Calculated properties

α-Al2O3 (R-3c), pair made of Mg incorporated on the Al sublattice and N incorporated on the O sublattice (MgAl–NO), charge +3, spin 1/2, about C1 symmetry, nucleus: Al with 6 O at 1.79 to 2.15 Å, 2.56 Å from the atom with the most spin
functional: r²SCAN on HSE06 geometries
²⁷Al CQ: 8.01 MHz
spin density integrated over the atom's Voronoi cell: 0.002 electrons

WN (Pm-3m), Na at an interstitial site (Na(i))
functional: optB86b-vdW on r²SCAN geometries
remark: not checked against measurements
E_sol(Na) vs. bulk Na: 0.64 eV

bare (100)-oriented copper surface, Si atom (bonded to 3 C and Cl) of intact adsorbed SiMe3Cl, adsorbed at an areal density of 0.99/nm²
functional: r²SCAN+rVV10
shortest Si–C bond length: 1.85 angstrom
length of the longest silicon–carbon bond: 1.86 angstrom
interatomic distance between bonded Si and Cl atoms: 2.12 angstrom
height above the topmost non-hydrogen atom of the adsorbate-free surface: 3.8 angstrom

cubic Sc2O3 (Ia-3), pair made of an O-site vacancy and H at an interstitial site (V(O)–H(i)), charge +1, C1 symmetry, atom: the defect's H, with 4 Sc and 4 O as neighbours
functional: DFT-r2SCAN
remark: the H fills the vacancy
maximum eigenvalue of the atom's 3×3 on-site Hessian block (all other atoms frozen): 4.81 eV/Å²
self-force constant along the middle principal axis with the rest of the lattice frozen: 3.30 eV/Å²
on-site IFC (softest axis, other atoms fixed): 2.70 eV/Å²
harmonic ZPE(H) − ZPE(D): 53 meV

cleavage of the Ge–O bond by aqueous HF2⁻ in the Ge(OH)3-OGe(OH)3 cluster model of GeO2, A-type (associative) path, +1 explicit H2O, 1 M etchant
functional: ωB97M-V/SMD//B3LYP-D4
remark: this method missed its lab check; with so few waters the separated reactants lie too high, so the etchant seems too reactive
Gibbs free energy of the reactant complex relative to the separated reactants at 25 °C: -3.8 kJ mol⁻¹
ΔG‡(TS1) vs. separated reactants (Ge–F formation, 25 °C): 11.3 kJ mol⁻¹
G(first intermediate, adduct) − G(separated reactants) at 25 °C: 0.9 kJ mol⁻¹
relative Gibbs energy of the adduct INT2 (25 °C, separated reactants as zero): 8.2 kJ mol⁻¹
G(TS3, Ge-O breaking) − ΣG(isolated reactants) at 25 °C: 18.0 kJ mol⁻¹
free energy of the product complex with respect to the isolated reactants at 25 °C: -27.1 kJ mol⁻¹

dissociation of adsorbed HCOOH into adsorbed CHOH and O on CO-precovered Ir(111) (7.8 CO per nm²), surface cell area 1.03 nm²
functional: optB88-vdW//rev-vdW-DF2
remark: the same calculation in rev-vdW-DF2 missed its lab check on clean surfaces' barriers; the barrier may be too high, as the path starts above the reactants' lowest state; the layer rearranges into a higher form than its reference, and a lower one may exist
Ea from the adsorbed reactant: 1.52 eV
TS energy vs. gas-phase reactant: 0.97 eV
ETS(covered) − ETS(clean), both relative to the gas phase: 0.80 eV

loss of CO from gas-phase LaCl3(CO)⁺ to form LaCl3⁺
functional: ωB97M-V//ωB97X-D3(BJ)
remark: not checked against measurements
0 K dissociation energy: 0.58 eV

gaseous Sb(CF3)Cl2, name: dichloro(trifluoromethyl)antimony
functional: binary-encounter-Bethe (BEB) theory on Hartree-Fock orbitals with an ωB97M-V threshold
remark: this method missed its lab check
peak electron-impact TICS: 13.3 Å²

HfSiO4 (I41/amd), B on Si's site next to Si on Hf's site, charge 0, spin 1/2, about C1 symmetry, nucleus: Si with 4 O at 1.57 to 1.67 Å, 3.25 Å from the atom with the most spin
functional: PBEsol on HSE06 geometries
remark: a lower, rearranged state exists; the isotropic part lacks core polarization
A_iso(²⁹Si): 1.88 MHz
²⁹Si anisotropic HFCC A_aniso (A∥ = A_iso + 2A_aniso): -0.39 MHz

h-BN (P63/mmc), C on B's site next to Mg on B's site, at the measured lattice, charge -1, spin 1/2, about C1 symmetry, nucleus: B with 3 N at 1.40 to 1.49 Å, 2.46 Å from the atom with the most spin
functional: DFT-HSE06
remark: this charge is never the stable one; in a test radical the isotropic part was over 25% off the all-electron value
boron-11 hyperfine tensor eigenvalue closest to zero: -0.77 MHz
intermediate-magnitude principal value of the ¹¹B hyperfine tensor: 1.11 MHz
¹¹B principal hyperfine component Azz (largest in magnitude): 22.9 MHz
core-polarization contribution to the ¹¹B isotropic hyperfine coupling constant: -11.6 MHz

the reaction 2 Ni(dmap)2(g) + 4 SiHCl3(g) → Ni2Si(s) + 4 CH3N(CH3)CH2C(CH3)O(g) + 3 SiCl4(g) + 4 H2(g), dmap: 1-dimethylamino-2-propoxide
functional: ωB97M-V with measured sublimation enthalpies and rev-vdW-DF2's formation energy of the solid
remark: this method missed its lab check
ΔHr at 298 K: -0.32 eV

Pca2₁ Hf0.5Zr0.5O2 with 3.12% Ba on cation sites, compensated by vacancies on 1.56% of O sites, coherent with the (111) plane of the polar phase at +2% biaxial strain, in its own most stable orientation, one SQS supercell (Zr16Hf15BaO63)
functional: HSE06 on r²SCAN+rVV10 geometries
remark: not checked against measurements
energy relative to the polar o-phase (Pca2_1) film: 0.0 meV per formula unit